Crystal & Case & Functional & Remark & Result \\
\hline
interstitially incorporated Ir in amorphous Ta$_{39}$Al$_{14}$N$_{47}$ & initially placed in the largest voids and relaxed, averaged over sites & r2SCAN meta-GGA & this method missed its lab check; a learned potential made the glass; the glass settled further at some sites; single hops understate the barrier to diffusion & minimum single-hop barrier 1.50 eV; E$_{sol}$ at the TS of the minimum-barrier hop (vs. bulk Ir) 2.28 eV \\
interstitially incorporated Al in amorphous Hf$_{41}$Si$_{11}$N$_{48}$ & initially placed in the largest voids and relaxed, averaged over sites & PBEsol on r2SCAN geometries & the same calculation in r2SCAN missed its lab check; a learned potential made the glass; single hops understate the barrier to diffusion & minimum single-hop barrier 1.15 eV; E$_{sol}$ at the TS of the minimum-barrier hop (vs. bulk Al) 1.41 eV \\
interstitially incorporated Al in amorphous Ru$_{72}$B$_{28}$ & initially placed in the largest voids and relaxed, averaged over sites & PBEsol on r2SCAN geometries & the same calculation in r2SCAN missed its lab check; a learned potential made the glass; other atoms move most in some hops; single hops understate the barrier to diffusion & minimum single-hop barrier 2.15 eV \\
interstitially incorporated B in amorphous Ru$_{50}$Ta$_{50}$ & initially placed in the largest voids and relaxed, averaged over sites & RPBE on r2SCAN geometries & the same calculation in r2SCAN missed its lab check; a learned potential made the glass; single hops understate the barrier to diffusion & minimum single-hop barrier 1.04 eV \\
an extra Rh atom in amorphous W36Si14N50 & relaxed from the largest voids, mean over sites & PBEsol on r2SCAN geometries & the same calculation in r2SCAN missed its lab check; a learned potential made the glass; the glass settled further at some sites; single hops understate the barrier to diffusion & minimum single-hop barrier 1.02 eV; E$_{sol}$ at the TS of the minimum-barrier hop (vs. bulk Rh) 1.35 eV \\
interstitially incorporated Sn in amorphous Ta$_{50}$N$_{32}$O$_{18}$ & initially placed in the largest voids and relaxed, averaged over sites & r2SCAN meta-GGA & this method missed its lab check; a learned potential made the glass; some hops end in hardly any well; single hops understate the barrier to diffusion & minimum single-hop barrier 1.82 eV; E$_{sol}$ at the TS of the minimum-barrier hop (vs. bulk Sn) 3.38 eV \\
interstitially incorporated Al in amorphous TaC & initially placed in the largest voids and relaxed, averaged over sites & RPBE on r2SCAN geometries & the same calculation in r2SCAN missed its lab check; a learned potential made the glass; the glass settled further at some sites; other atoms move most in some hops; single hops understate the barrier to diffusion & minimum single-hop barrier 1.68 eV; E$_{sol}$ at the TS of the minimum-barrier hop (vs. bulk Al) 1.36 eV \\
interstitially incorporated P in amorphous Ta$_{4}$N$_{5}$ & initially placed in the largest voids and relaxed, averaged over sites & RPBE on r2SCAN geometries & the same calculation in r2SCAN missed its lab check; a learned potential made the glass; some hops don't start from their lowest state; some hops end in hardly any well; single hops understate the barrier to diffusion & minimum single-hop barrier 1.91 eV; E$_{sol}$ at the TS of the minimum-barrier hop (vs. bulk P) 1.81 eV \\
interstitially incorporated Ir in amorphous Mo$_{2}$C & initially placed in the largest voids and relaxed, averaged over sites & RPBE on r2SCAN geometries & the same calculation in r2SCAN missed its lab check; a learned potential made the glass; other atoms move most in some hops; single hops understate the barrier to diffusion & minimum single-hop barrier 2.09 eV; E$_{sol}$ at the TS of the minimum-barrier hop (vs. bulk Ir) 2.90 eV \\
an extra W atom in amorphous W2N & relaxed from the largest voids, mean over sites & RPBE on r2SCAN geometries & the same calculation in r2SCAN missed its lab check; a learned potential made the glass; the glass settled further at some sites; single hops understate the barrier to diffusion & minimum single-hop barrier 1.57 eV; E$_{sol}$ at the TS of the minimum-barrier hop (vs. bulk W) 2.17 eV \\
interstitially incorporated Li in amorphous Ta$_{36}$Si$_{14}$N$_{50}$ & initially placed in the largest voids and relaxed, averaged over sites & RPBE on r2SCAN geometries & the same calculation in r2SCAN missed its lab check; a learned potential made the glass; the glass settled further at some sites; other atoms move most in some hops; single hops understate the barrier to diffusion & minimum single-hop barrier 1.41 eV; E$_{sol}$ at the TS of the minimum-barrier hop (vs. bulk Li) 0.46 eV \\
interstitially incorporated In in amorphous Ti$_{42}$C$_{17}$N$_{41}$ & initially placed in the largest voids and relaxed, averaged over sites & PBEsol on r2SCAN geometries & the same calculation in r2SCAN missed its lab check; a learned potential made the glass; other atoms move most in some hops; single hops understate the barrier to diffusion & minimum single-hop barrier 0.94 eV; E$_{sol}$ at the TS of the minimum-barrier hop (vs. bulk In) 1.88 eV \\